With DFT-PBEsol, we obtain for diffusion of the pair of substitutional Ti and a vacancy on Al sites along the Σ5 (310)[001] symmetric tilt grain boundary in L12 Al3Sc (remark: not checked against measurements) a migration energy along [001] of 1.76 eV and a migration energy along [1-30] of 3.27 eV.
Calculations on Os diffusing by the vacancy mechanism in TaC in Fm-3m, no. 225 (on C's site, paired with a vacancy of C) with optB86b-vdW on r²SCAN geometries (remark: not checked against measurements; activation energies built on it missed their lab check) yield a barrier to long-range 3D migration of 2.65 eV and a highest transition-state energy among the impurity hops, referenced to the ground-state impurity–vacancy complex of 1.45 eV.
Calculations on Si diffusing by the vacancy mechanism in MoP in P-6m2, no. 187 (on Mo's site, paired with a vacancy of Mo) with PBEsol on r²SCAN geometries (remark: not checked against measurements; a structure wasn't relaxed in its final electronic state; activation energies built on it missed their lab check) yield an in-plane migration barrier, (001) plane of 3.67 eV, an upper limit on the migration energy for diffusion in all three dimensions of 4.42 eV and a highest transition-state energy among the impurity hops, referenced to the ground-state impurity–vacancy complex of 3.67 eV.
Calculations on diffusion of the pair of substitutional Ru and a vacancy on Si sites along the (112)[1-10] symmetric tilt grain boundary in C11b WSi2 with RPBE (remark: not checked against measurements) yield a migration energy along [1-10] of 2.10 eV, a migration energy along [11-1] of 2.23 eV, a lowest-direction migration energy relative to bulk of 1.19 eV and a migration barrier in the easiest direction minus the bulk's, plus the segregation energy of -1.21 eV.
With DFT-r2SCAN, we obtain for diffusion of the pair of substitutional F and a vacancy on N sites in bulk WC-type TaN (remark: not checked against measurements) a migration energy of 3.91 eV.
Calculations on Rh diffusing by the vacancy mechanism in Ta2N in P-31m, no. 162 (on Ta's site, paired with a vacancy of Ta) with DFT-r2SCAN (remark: not checked against measurements; activation energies built on it missed their lab check) yield an in-plane migration barrier, (001) plane of 3.24 eV, an upper limit on the migration energy for diffusion in all three dimensions of 3.84 eV and a highest transition-state energy among the impurity hops, referenced to the ground-state impurity–vacancy complex of 1.71 eV.
With DFT-r2SCAN, we obtain for Nb migration by the vacancy mechanism in RhAl in Pm-3m (on Al's site, paired with a vacancy of Al) (remark: not checked against measurements; activation energies built on it missed their lab check) a barrier to long-range 3D migration of 3.05 eV and a highest transition-state energy among the impurity hops, referenced to the ground-state impurity–vacancy complex of 3.05 eV.
Calculations on Fe migration by the vacancy mechanism in Ni2Al3 in P-3m1 (on Ni's site, paired with a vacancy of Ni) with DFT-r2SCAN (remark: not checked against measurements; the whole cell distorts, so it may depend on the cell's size; activation energies built on it missed their lab check) yield an in-plane migration barrier, (001) plane of 2.49 eV, an upper limit on the migration energy for diffusion in all three dimensions of 2.69 eV and a highest transition-state energy among the impurity hops, referenced to the ground-state impurity–vacancy complex of 2.42 eV.
With PBEsol on r²SCAN geometries, we obtain for interstitial vanadium diffusion in TiSi in Pnma, no. 62 (axes b < c < a) (remark: not checked against measurements) a migration energy along [010] of 0.49 eV, a barrier to long-range 3D migration of 0.68 eV and a solution energy at the highest saddle point, relative to bulk V of 4.89 eV.
With RPBE on r²SCAN geometries, we obtain for Ag_i diffusion in Pd2Si in P-62m, no. 189 (remark: not checked against measurements; the whole cell distorts, so it may depend on the cell's size) an in-plane migration barrier, (001) plane of 3.02 eV, an upper limit on the migration energy for diffusion in all three dimensions of 3.15 eV and a solution energy at the highest saddle point, relative to bulk Ag of 3.86 eV.
Calculations on Fe diffusing by the vacancy mechanism in CoSi2 in Fm-3m, no. 225 (on Co's site, paired with a vacancy of Co) with DFT-r2SCAN (remark: not checked against measurements; an upper bound; a lower path may be missing; activation energies built on it missed their lab check) yield a barrier to long-range 3D migration of 2.31 eV and a highest transition-state energy among the impurity hops, referenced to the ground-state impurity–vacancy complex of 1.74 eV.
Calculations on Zn_i diffusion in cubic GaP (path: the lowest for long-range travel, charge 0) with DFT-HSE06 (remark: not checked against measurements) yield a migration barrier of 1.17 eV.